Computed values

reaction RuCp2* + H* → Ru(Cp)* + CpH* on Al-terminated RuAl(100) precovered with 16.1 H per nm², in-plane cell area 1.61 nm²; r²SCAN+rVV10//rev-vdW-DF2 (remark: the same calculation in rev-vdW-DF2 missed its lab check on clean surfaces' barriers; the clean surface's value is doubtful; DFT didn't follow the whole path; it binds differently on the clean surface; the clean surface's cell may differ in width); change in transition-state energy from the clean surface, with both energies relative to the gas: -1.37 eV
Si₂CN₄ (Aea2), Mo at an interstitial site; r2SCAN (remark: the spin is unsure; a lower state may be missing); N_unpaired (q = +3): 3; N_unpaired (q = +2): 0.0; N_unpaired (q = +1): 1; N_unpaired (q = 0): 0.0; N_unpaired (q = -1): 1; N_unpaired (q = -2): 2
ZrSiO₄ (I4₁/amd), O vacancy paired with H at an interstitial site, charge -1, atom: Zr with 1 H at 1.93 Å and 7 O at 2.17 to 2.53 Å, 1.8 Å from the defect; PBEsol ΔSCF on r²SCAN geometries (remark: such values missed their lab check, which had only other elements); Zr 3d core-level shift relative to the perfect crystal: -1.37 eV
transfer of one oxygen atom from N₂O* to the surface, leaving N₂*, on Ir(111) initially covered with 1.9 Cp rings/nm², in-plane cell area 1.61 nm²; optB88-vdW//rev-vdW-DF2 (remark: the same calculation in rev-vdW-DF2 missed its lab check on clean surfaces' barriers; the layer has a lower arrangement that the search missed; counts from the reactant's rearranged layer; the top may be too high, as its layer is in a higher form than the reactant's; the clean surface's cell may differ in width); change in transition-state energy from the clean surface, with both energies relative to the gas: -0.23 eV
AlSb (F4̄3m), Si on the Al site, relaxed off-site Si, interstitial–vacancy-like configuration, defect charge -1, excluding scattering by free electrons and holes; r²SCAN + T-matrix and Boltzmann transport (remark: this method missed its lab check on dopants that give free carriers; the defect's scattering is probably a little low); defect concentration for a 10% reduction in lattice thermal conductivity at 300 K: 1.3e+18 cm⁻³; defect concentration for a 50% reduction in lattice thermal conductivity at 300 K: 1.9e+19 cm⁻³
neutral Si–N hydrolysis of Si(OH)₃-NHSiH₃ (Si3N4 cluster model) in water, no extra explicit H2O, [etchant] = 1 M, alternative associative pathway, not the lowest found; LC-ωPBE-D3(BJ)/SMD//B3LYP-D4 (remark: this method missed its lab check; ωB97M-V's Si-N barriers are far below those from measured etch rates); free energy of activation ΔG_act (25 °C, max. rise from reactants or any prior minimum): 127.5 kJ mol⁻¹
wurtzite GaN (P6₃mc), Cd on the Ga site paired with the Ga vacancy, μ_tot(q = 0) = 0 μB, μ_tot(q = -1) = 1 μB, q = -1 in a metastable atomic configuration; r2SCAN (remark: the same atoms are lower as another defect; this method missed its lab check); (1−/0) defect level above the top of the valence band: 1.25 eV; (1−/0) defect level below the bottom of the conduction band: 1.11 eV
elementary reaction cyclo[CH(SiCl₃)CHCHCHCH]_ads → cyclo[CH(SiCl₂)CHCHCHCH]_ads + Cl_ads over Mo/Si-terminated tetragonal-phase MoSi₂(110); RPBE//rev-vdW-DF2 (remark: not checked against measurements); reaction energy for separately adsorbed reactants and products: -0.85 eV
clean (112̄0) surface of InN, reaction Ga(CH3)3(g) → Ga(CH3)2* + CH3* (dissociative adsorption; Ga(CH3)2 goes to the N atom and CH3 to the In atom) at two bonded surface atoms (bare In and bare N), A = 1.40 nm² per surface cell; rev-vdW-DF2//r²SCAN+rVV10 (remark: not checked against measurements); adsorption energy before reaction (negative if bound): -1.51 eV; reaction energy ΔE, separated reactants → product: -1.86 eV
aqueous [WO2(C2H2O3)(OH)]⁻, distorted square pyramidal, singlet, ligand bound by 1 alcohol O and 1 carboxyl O; ligand, in any protonation state: glycolate; B3LYP-D4/C-PCM with no outer waters; r(W–O), ligand alcohol: 1.946 Å; W–O coordination distance for the bound carboxyl group: 2.133 Å; d_min(W=O): 1.740 Å; d_max(W=O): 1.745 Å; W–OOH distance: 1.935 Å
zinc-blende InP (F-43m), interstitial H next to interstitial H, charge 0, D2d symmetry; PBEsol at r²SCAN's lattice; H-H bond distance at the defect in a 64-site cell with one k-point: 0.777 Å
clean Ag(111), ordered monolayer of the phosphonic acid C7H9O3P (R-PO(OH)2 → RPO3H* + ½ H2, R = benzyl), molecular coverage 3.97 nm⁻², 2 per periodic cell; rev-vdW-DF2 (remark: not checked against measurements); ΔE_rxn per molecule (vs uncoated surface + gas, negative if favourable): -1.46 eV; area-normalized reaction energy with respect to the uncoated substrate and the vapor (negative values favorable): -5.8 eV/nm²; work function of the unfunctionalized surface: 4.80 eV
hydrogenated silicon-rich silicon nitride (SRN, a-SiN:H, H atomic fraction 13%) represented by Si₅₂N₅₆H₁₆, reaction Si-Si + HCl → Si-Cl + H-Si of one molecule with one Si-Si bond, low-product site with a 2.6 Å Si–Si bond, target Si bound to 2 N and 2 Si, leaving Si bound to 1 N and 3 Si inclined at 109°, 112° and 126° to the bond; PBE0-D3(BJ) on r²SCAN+rVV10 geometries (remark: the glass is a bond-switching model); calculated zone-centre energy gap of the cell prior to the molecule's arrival: 4.08 eV
α-cristobalite SiO2(101) with 4.9 single silanols per nm², reaction O-AlEt(OH)* + H2O → O-Al(OH)2* + C2H6 (co-reactant's ligand exchange; following O-H* + AlEt3 → O-AlEt2* + C2H6 and then O-AlEt2* + H2O → O-AlEt(OH)* + C2H6; the grafted Al is bonded to one O and one OH of the surface), 1.63 nm² cell; r²SCAN+rVV10; ΔZPE (adsorbed reactants → transition state): -0.14 eV; ZPE correction to the TS energy (relative to separated reactants): -0.02 eV; ZPE(separated products) − ZPE(separated reactants): 0.06 eV
ordered Hf₀.₅Zr₀.₅O₂ (Pc), Sr on the Hf site paired with W on the Hf site, polar orthorhombic phase, Hf and Zr in alternate (001) planes, charge -2, spin 1, about C1 symmetry, nucleus: Zr with 7 O at 2.04 to 2.25 Å, 3.43 Å from the atom with the most spin; DD-PBE0 on HSE06 geometries (remark: not checked against measurements); quadrupole interaction constant eQV_zz/h for zirconium-91: 18.7 MHz
sapphire (Al₂O₃), vanadium on the Al site, M_tot = 2 μ_B at q = 0, M_tot = 3 μ_B at q = -1; DD-r²SCAN (remark: such values missed their lab check); relaxation energy in charge state 0, from the equilibrium geometry of charge state -1: 1.23 eV; S (q = 0, from the q = -1 geometry): 13; effective phonon energy at charge 0, 0/-1 configuration coordinate: 85 meV; relaxation energy in charge state -1, from the equilibrium geometry of charge state 0: 1.23 eV; S (q = -1, from the q = 0 geometry): 14; effective phonon energy at charge -1, 0/-1 configuration coordinate: 83 meV